{"compound": "2H-VS₂", "method": "PBE+D3(BJ)", "density of states within about 0.2 eV of the Fermi energy [states/eV per atom]": 0.455, "spin polarization around the Fermi energy [%]": -35.13, "maximum local spin moment [μB]": 0.715}